{"formula": "alpha-quartz silicon(IV) oxide", "sg": "P3221", "case": "oxygen divacancy, charge -1, spin 1/2, about C2 symmetry, nucleus: O with 2 Si at 1.62 Å, 6.03 Å from the atom with the most spin, mean of 2 alike", "xc": "r2SCAN on HSE06 geometries", "remark": "in a test radical the isotropic part was over 25% off the all-electron value", "¹⁷O A_iso [MHz]": -4.90, "¹⁷O axial hyperfine parameter b with A∥ = a + 2b [MHz]": -0.16}
{"formula": "rutile titanium(IV) oxide", "case": "substitutional Al on the Ti site, charge 0, spin 1/2, about C1 symmetry, nucleus: O with 3 Ti at 1.95 to 1.96 Å, 2.73 Å from the atom with the most spin, mean of 2 alike", "xc": "PBEsol on HSE06 geometries", "¹⁷O A_iso [MHz]": -2.33, "¹⁷O axial hyperfine parameter b with A∥ = a + 2b [MHz]": -5.42, "¹⁷O NQCC [MHz]": 1.14, "N↑ − N↓ in the atom's Voronoi cell [electrons]": 0.033}
{"formula": "monoclinic HfO2", "sg": "P21/c", "case": "Al on Hf's site, charge 0, spin 1/2, about C1 symmetry, nucleus: O with 1 Al at 2.10 Å and 2 Hf at 2.29 Å, with the most spin", "xc": "r2SCAN on HSE06 geometries", "remark": "a lower, rearranged state exists; in a test radical the isotropic part was over 25% off the all-electron value", "¹⁷O A_iso [MHz]": -95.0, "¹⁷O axial hyperfine parameter b with A∥ = a + 2b [MHz]": -116}
{"formula": "monoclinic zirconium(IV) oxide", "sg": "P21/c", "case": "vacancy on the Zr sublattice, charge -1, spin 1/2, about C1 symmetry, nucleus: O with 2 Zr at 1.92 to 1.97 Å, 2.57 Å from the atom with the most spin", "xc": "HSE06 hybrid DFT", "remark": "the state is in doubt", "¹⁷O A_iso [MHz]": -4.21, "¹⁷O axial hyperfine parameter b with A∥ = a + 2b [MHz]": -3.31, "¹⁷O NQCC [MHz]": 1.33, "EFG asymmetry parameter η": 0.19, "N↑ − N↓ in the atom's Voronoi cell [electrons]": 0.018, "site-projected net spin of s character (PAW sphere) [electrons]": 0.001}
{"formula": "monoclinic gallium sesquioxide", "case": "substitutional Ni on the Ga site, charge 0, spin 1/2, on the Ga site with 6 O at a mean 2.00 Å, about C1 symmetry, nucleus: O with 3 Ga at 1.85 to 2.03 Å and 1 Ni at 2.12 Å, 2.12 Å from the atom with the most spin", "xc": "PBEsol on HSE06 geometries", "¹⁷O A_iso [MHz]": -48.9, "¹⁷O axial hyperfine parameter b with A∥ = a + 2b [MHz]": -15.6, "¹⁷O NQCC [MHz]": -2.41, "N↑ − N↓ in the atom's Voronoi cell [electrons]": 0.095}
{"formula": "sinoite (disilicon dinitride oxide)", "case": "O-on-N antisite, charge 0, spin 1/2, about C1 symmetry, nucleus: O with 2 Si at 1.63 Å, part of the defect, 2.9 Å from the atom with the most spin", "xc": "DD-PBE0 on HSE06 geometries", "remark": "this charge is never the stable one", "¹⁷O A_iso [MHz]": 0.13, "¹⁷O axial hyperfine parameter b with A∥ = a + 2b [MHz]": -0.16, "¹⁷O NQCC [MHz]": -5.22, "N↑ − N↓ in the atom's Voronoi cell [electrons]": 0.000}
{"formula": "monoclinic InGaZnO4 (indium gallium zinc oxide)", "sg": "P2/m", "case": "complex formed by a H interstitial defect and a vacancy on the In sublattice, Ga and Zn ordered in rows, charge -1, spin 1/2, on the In site with 6 O at a mean 2.19 Å, about Cs symmetry, nucleus: O with 1 Zn at 2.02 Å and 2 In at 2.22 to 2.23 Å, with the most spin", "xc": "HSE06 hybrid DFT", "¹⁷O A_iso [MHz]": -50.1, "¹⁷O axial hyperfine parameter b with A∥ = a + 2b [MHz]": -132, "¹⁷O NQCC [MHz]": -14.6, "EFG asymmetry parameter η": 0.02, "N↑ − N↓ in the atom's Voronoi cell [electrons]": 0.922, "site-projected net spin of s character (PAW sphere) [electrons]": 0.013}
{"formula": "ZnO (zinc monoxide)", "case": "complex formed by a H interstitial defect and substitutional Cu on the Zn site, charge +1, spin 1/2, about Cs symmetry, nucleus: O with 1 Cu at 1.90 Å and 3 Zn at 2.02 Å, 1.9 Å from the atom with the most spin", "xc": "r2SCAN on HSE06 geometries", "remark": "in a test radical the isotropic part was over 25% off the all-electron value", "¹⁷O A_iso [MHz]": -47.8, "¹⁷O axial hyperfine parameter b with A∥ = a + 2b [MHz]": -23.8}
{"formula": "monoclinic HfZrO4 (hafnium zirconate)", "sg": "Pc", "case": "substitutional Mg on the Hf site, polar orthorhombic phase, Hf and Zr in alternate (001) planes, charge -1, spin 1/2, about C1 symmetry, nucleus: O with 1 Hf at 1.99 Å, 1 Zr at 2.08 Å and 1 Mg at 2.16 Å, 2.67 Å from the atom with the most spin", "xc": "r2SCAN on HSE06 geometries", "remark": "in a test radical the isotropic part was over 25% off the all-electron value", "¹⁷O A_iso [MHz]": -10.1, "¹⁷O axial hyperfine parameter b with A∥ = a + 2b [MHz]": -9.93}
{"formula": "corundum (aluminum(III) oxide)", "case": "complex formed by a vacancy on the Al sublattice and substitutional C on the Al site, charge 0, spin 1, about C1 symmetry, nucleus: O with 3 Al at 1.87 to 1.99 Å, with the most spin", "xc": "r2SCAN on HSE06 geometries", "remark": "the ground state is unsure; in a test radical the isotropic part was over 25% off the all-electron value", "¹⁷O A_iso [MHz]": -44.7, "¹⁷O axial hyperfine parameter b with A∥ = a + 2b [MHz]": -53.8}
{"formula": "zircon-type hafnium(IV) silicate", "case": "substitutional Al on the Si site, charge +1, spin 1, about C2 symmetry, nucleus: O with 1 Si at 1.63 Å and 2 Hf at 2.11 to 2.32 Å, 2.75 Å from the atom with the most spin, mean of 2 alike", "xc": "DD-PBE0 on HSE06 geometries", "remark": "a lower, rearranged state exists", "¹⁷O A_iso [MHz]": -2.75, "¹⁷O axial hyperfine parameter b with A∥ = a + 2b [MHz]": -3.06, "¹⁷O NQCC [MHz]": 3.09, "N↑ − N↓ in the atom's Voronoi cell [electrons]": 0.033}
{"formula": "MgO (magnesium monoxide)", "case": "complex formed by a H interstitial defect and a vacancy on the Mg sublattice, charge +1, spin 1, about Cs symmetry, nucleus: O with 5 Mg at 2.12 to 2.24 Å, with the most spin", "xc": "PBEsol on HSE06 geometries", "remark": "HSE06, which gave the structure, may spread the hole too far", "¹⁷O A_iso [MHz]": -11.0, "¹⁷O axial hyperfine parameter b with A∥ = a + 2b [MHz]": -31.6, "¹⁷O NQCC [MHz]": -7.32, "N↑ − N↓ in the atom's Voronoi cell [electrons]": 0.482}